DFT results

crystal	space group	system	method	remark	result
iPr-amd adsorbed on Al/Ni-terminated NiAl(110)	-	iPr-amd: N,N'-diisopropylacetamidinate	RPBE//rev-vdW-DF2	the same calculation in rev-vdW-DF2 missed its lab check	ΔE_form with CH4, NH3 and H2 gases as the energy reference 8.68 eV
gas-phase abstraction pathway from SiF4 + CH3 to SiF3 + CH3F	-	-	r2SCAN-D4//ωB97X-D3(BJ)	the same calculation in ωB97M-V missed its lab check on activation energies	ΔH‡ (298 K, doublet path, vs. separated reactants) 248.7 kJ/mol
Ti(OiPr)4 adsorbed on a free monolayer of h-BN	-	associative (non-dissociative) adsorption at 0.74 nm⁻²	HSE06-D3//r2SCAN+rVV10	not checked against measurements	adsorption energy E_ads (negative = exothermic) -0.97 eV
CFO adsorbed on Rh(111)	-	-	rev-vdW-DF2	-	net atoms-in-molecules (AIM) charge of the adsorbate -0.37 e; ΔΦ upon adsorption (1 adsorbate per 1.01 nm²) 0.23 eV; top harmonic vibrational frequency of the adsorbed species 1438 cm-1
F loss from TiF2* to give TiF* and F* on Si-terminated C49-TiSi2(021) (a axis shortest, b axis longest)	-	-	harmonic transition-state theory on RPBE//rev-vdW-DF2	the surface itself rearranges	decadic logarithm of the forward rate coefficient in s⁻¹ at 200 °C 9.3; decadic logarithm of the forward rate coefficient in s⁻¹ at 300 °C 10.0; decadic logarithm of the forward rate coefficient in s⁻¹ at 400 °C 10.5
the reaction RuF* → Ru* + F* on Ru(0001)	-	-	RPBE//rev-vdW-DF2	-	activation barrier relative to the adsorbed reactant 1.28 eV
an isolated pair of neutral B and Pb atoms	-	lowest electronic state found	scalar-relativistic r2SCAN	-	highest occupied orbital eigenvalue ε_H at 0.5 Å -6.60 eV; highest occupied orbital eigenvalue ε_H at 0.6 Å -5.64 eV; highest occupied orbital eigenvalue ε_H at 0.7 Å -5.59 eV; highest occupied orbital eigenvalue ε_H at 0.8 Å -5.72 eV; highest occupied orbital eigenvalue ε_H at 0.9 Å -5.86 eV; highest occupied orbital eigenvalue ε_H at 1 Å -5.96 eV
second intermediate in the aqueous cleavage of the Hf-O bond of HfF3-OSi(OH)3 (a cluster model of a silicate of Hf) by HF2⁻	-	3 further explicit waters, etchant at 1 mol/L, a path on which the metal first binds the new group; at this point: with the bond whole and a new group other than water on the metal	ωB97M-V/SMD//B3LYP-D4	-	Wiberg bond index of the Hf–O bond to the leaving group 0.36; IAO charge on the central Hf atom 1.90 e; IAO charge on the leaving O -0.87 e
clean TiN(100)	-	reaction MoO2Cl2 → MoO2Cl* + Cl* at a full inhibitor layer of acetylacetone (enol) (bound by Hacac → C5H7O2* + ½ H2; 3.4 per nm²), 1.78 nm² supercell	rev-vdW-DF2//r2SCAN+rVV10	not checked against measurements	ΔE_TS (vs. separated reactants) 0.59 eV; change in transition-state energy on inhibition, inhibited minus uninhibited, most favourable site on each surface 3.84 eV; energy of the adsorbed products relative to the separated reactants -0.62 eV
gaseous CF2Br	-	name: bromodifluoromethyl radical	r2SCAN-D4//ωB97X-D3(BJ)	not checked against measurements	ionisation energy (vertical) 9.72 eV; electron affinity (vertical) 0.55 eV; adiabatic electron affinity (EA_a) 2.12 eV; vertical detachment energy (VDE) of the anion 3.53 eV
amorphous WO3 with an OH density of 4.1 nm⁻², as a model of native W oxide	-	HfCl4 adsorbed on a full inhibitor layer of acetic acid (bound by AcOH + OH* → C2H3O2* + H2O; 3.4 per nm²), 1.46 nm² supercell	ωB97M-V//r2SCAN+rVV10	not checked against measurements; one patch of a glass that a learned potential made	molecular adsorption energy (negative if bound) -1.57 eV
P42/nmc tetragonal HfO2, Sr on 6.25% of cation sites, compensating O vacancies on 3.12% of O sites	-	epitaxial constraint: polar phase (001), biaxial strain 0%, orientation of lowest energy for this phase, 1 SQS, Hf30Sr2O62	r2SCAN+rVV10	not checked against measurements; the tetragonal cell is distorted, and is tetragonal only on average	mean optical dielectric constant 4.62
Al(Me-amd)(C2H5)2 adsorbed on Al/Ir-terminated IrAl(110)	-	Me-amd: N,N'-dimethylacetamidinate	r2SCAN+rVV10//rev-vdW-DF2	the same calculation in rev-vdW-DF2 missed its lab check	E_ads (negative if bound) -2.45 eV; formation energy referenced to solid Al and gas-phase CH4, NH3 and H2 4.57 eV
an O vacancy near the interface of amorphous Al2O3 on amorphous InGaZn4O7	-	2.6 Å into the amorphous InGaZn4O7 from interface 2, total charge 0, reaction: the O vacancy + H2 → 2 H on its cations	HISS + transition-state theory with a kT/h prefactor	one path at one site in one model; the start differs between HSE06 and r2SCAN; not checked against measurements	log10 of the forward rate constant (s⁻¹) from the ZPE-corrected barrier at 125 °C -2.6; log10 of the forward rate constant (s⁻¹) from the ZPE-corrected barrier at 400 °C 4.0
free-standing (-111) slab of monoclinic (P21/c) ZrO2 with 5 cation layers	-	biaxial strain ε = +3%, bare surfaces	one-shot HSE06 on r2SCAN+rVV10 orbitals and geometries	this method missed its lab check; the k-mesh can miss a band edge	E_vac − E_VBM(bulk) averaged over both surfaces 7.72 eV
amorphous oxide of In and Ga in the atomic ratio 3:1	-	O atom (bonded to 2 In and 1 Ga at 1.78 to 2.18 Å), melt-quench model no. 2, without defects	r2SCAN	such values missed their lab check; a learned potential made the glass	nuclear quadrupole coupling constant C_Q of ¹⁷O 4.65 MHz; EFG asymmetry parameter η 0.56
an interstitial H2 molecule in amorphous In-Ga-Zn oxide (In:Ga:Zn = 3:2:1)	-	-	HSE06	a learned potential made the glass; not checked against measurements	standard deviation over void-adjacent sites of the lowest single-step barrier for H2 dissociation into a metal-bound H and a hydroxyl in charge state 0 0.16 eV; σ(min. single-hop E_a) over void-adjacent sites (H2 migration, q = 0) 0.44 eV
P21/c monoclinic phase of Hf0.5Zr0.5O2 with Ga dopants at 6.25% of cation sites and charge-neutralizing O vacancies at 1.56% of sites	-	epitaxial constraint: polar phase (111), biaxial strain +2%, orientation of lowest energy for this phase, 1 SQS, Hf15Zr15Ga2O63	PBEsol	not checked against measurements	ΔE relative to the polar Pca2_1 film -5.7 meV per formula unit
HfCl4 adsorbed on H-terminated Ge(100)-(2×1) with one H per dimer atom	-	associative (non-dissociative) adsorption at 0.78 nm⁻²	HSE06-D3//r2SCAN+rVV10	not checked against measurements	adsorption energy E_ads (negative = exothermic) -0.80 eV
a-SiO2 functionalized with OH at 4.1 groups/nm²	-	reacted C2H2 (inserted into a surface Si-O bond), 0.69 nm⁻² coverage	r2SCAN on r2SCAN+rVV10 geometries	one small patch, and a learned potential made the glass; the surface is metastable, as it has a lower form; other products may be lower	vacuum-level shift upon adsorption (vs. the adsorbate-free surface) -0.13 eV
amorphous In-Ga-Zn oxide (In:Ga:Zn = 1:4:1)	-	O atom (neighbours Ga at 1.82 Å (which has 3 O), Ga at 1.84 Å (4 O); 2.78 Å from the defect) at an O vacancy (charge 0; the missing O was bonded to 1 In and 2 Ga; nearest metals Ga at 1.6 Å, Ga at 1.7 Å, In at 2.0 Å, Ga at 3.0 Å and Ga at 3.3 Å)	r2SCAN	such values missed their lab check; a learned potential made the glass	nuclear quadrupole coupling constant C_Q of ¹⁷O 5.39 MHz; EFG asymmetry parameter η 0.23
hexagonal NbSi2	P6222	O substituting for Si in an off-center position	RPBE	not checked against measurements	ΔE_f relative to the most stable O site (Nb-rich limit set by E_f = 0 for a native defect) 0.00 eV; ΔE_f relative to the most stable O site (Si-rich limit set by E_f = 0 for a native defect) 2.96 eV; formation energy relative to the most stable O site, at the midpoint of the chemical potential range 0.56 eV
Ga-doped polar orthorhombic Hf0.5Zr0.5O2 (Pca2₁) with Ga on 12.5% of cation sites and charge-compensating vacancies on 3.12% of O sites	-	(001) growth plane, -2% biaxial strain, disorder represented by a single quasi-random Hf14Zr14Ga4O62 supercell	r2SCAN+rVV10	-	average Born effective charge of Ga 3.46 e; average Born effective charge of Hf 5.16 e; average Born effective charge of Zr 5.26 e; average Born effective charge of O -2.58 e
bare CoSi2(111) slab whose topmost trilayer is Si–Co–Si	-	C atom (bonded to 3 H and S) of intact adsorbed MeSH, 0.91 nm⁻² coverage	r2SCAN ΔSCF on r2SCAN+rVV10 geometries	not checked against measurements	core-level C 1s binding-energy shift (relative to C bonded to 3 H and S in gaseous MeSH, after adding the adsorbate-free surface's work function) -1.54 eV; initial-state part of the C 1s shift (relative to C bonded to 3 H and S in gaseous MeSH, after adding the adsorbate-free surface's work function) 1.23 eV; final-state (screening) part of the C 1s shift (relative to C bonded to 3 H and S in gaseous MeSH, after adding the adsorbate-free surface's work function) -2.77 eV
Si(110), with one F on each top Si atom	-	etch step (*Si)SiF3 + *Si-F → *Si-*Si + SiF4(g) (SiF4 leaving, with a neighbour's F; once the site has reacted with 2 F2), 1.25 nm² cell	r2SCAN+rVV10	this method missed its lab check on barriers; a higher saddle may lie on the way; may include the relief of strain in an etched pit; the saddle covers only a later part of the step; the saddle covers only part of the step	reverse barrier from the adsorbed products 2.22 eV
C diffusing outward at the Nb(110) surface	-	C areal density 1.6 nm⁻², from the energetically preferred site 2.15–4.3 Å below the surface to that in the top 2.15 Å	RPBE + harmonic transition-state theory on rescaled rev-vdW-DF2 geometries and vibrations	-	log₁₀ rate constant (s⁻¹) at 200 °C -5.0; log₁₀ rate constant (s⁻¹) at 300 °C -1.8; log₁₀ rate constant (s⁻¹) at 400 °C 0.4
clean Mo(110) surface	-	reaction MoOF4 → MoOF3* + F* at a full inhibitor layer of aniline (bound by aniline → C6H6N* + ½ H2; 2.6 per nm²), 1.54 nm² supercell	r2SCAN+rVV10	not checked against measurements; the inhibitors move aside, over an unknown barrier; the top may be a constrained point on the way into the layer	ΔE_TS (vs. separated reactants) -0.62 eV
amorphous In-Ga-Zn oxide (In:Ga:Zn = 2:1:2)	-	O atom (neighbours Zn at 1.95 Å (which has 4 O), In at 2.07 Å (6 O), In at 2.12 Å (5 O); 2.42 Å from the defect) at an O vacancy holding two H (charge +1; as two H on metals; the missing O was bonded to 3 In and 1 Zn; nearest metals In at 2.0 Å, Zn at 2.1 Å, In at 2.3 Å, In at 2.5 Å and Zn at 3.6 Å)	r2SCAN	a learned potential made the glass; the structure isn't a minimum in HSE06; this form is never the stable one in HSE06	s-orbital spin population in the atom's PAW sphere 0.003 electrons; p-orbital spin population in the atom's PAW sphere 0.112 electrons
gas-phase dissociative ionization e⁻ + MgH(tBu) → Mg(tBu) + H⁺ + 2 e⁻	-	-	ωB97M-V//ωB97X-D3(BJ)	not checked against measurements	thermochemical reaction threshold ΔE(0 K) 16.37 eV
free pair of neutral silicon and niobium atoms	-	energy: CM frame, scattering: classical, potential: repulsive part, state: lowest found	scalar-relativistic r2SCAN	not checked against measurements	transport cross section at 100 eV 3.79 Å²; transport cross section at 300 eV 2.26 Å²; transport cross section at 1000 eV 1.09 Å²; transport cross section at 3000 eV 0.519 Å²
Ge–Sn bond cleavage in GeH3-SnH3 (a cluster model of GeSn) by F⁻ in aqueous solution	-	3 additional explicit water molecules, 1 M etchant, direct pathway without adduct formation	DLPNO-CCSD(T)/CBS//B3LYP-D4 plus ωB97M-V/SMD solvation	this method missed its lab check	ΔG‡ at 25 °C (maximum rise in G from the reactants or any prior minimum) 161.1 kJ/mol; log10 of the Eyring rate constant per bond (s⁻¹) at 25 °C and 1 M etchant -15.4
gas-phase ligand exchange IrCp(CO)2 + AlCl3 → IrCl(CO)2 + AlCpCl2	-	-	ωB97X-D3(BJ)	-	molar entropy of the transition structure for elementary step 2 of 2 on the singlet PES relative to the separated reactants (298 K, 1 bar) -189.9 J/(mol K); ZPE correction to the TS enthalpy relative to the isolated reactants (singlet surface, step 2 of 2) 0.4 kJ/mol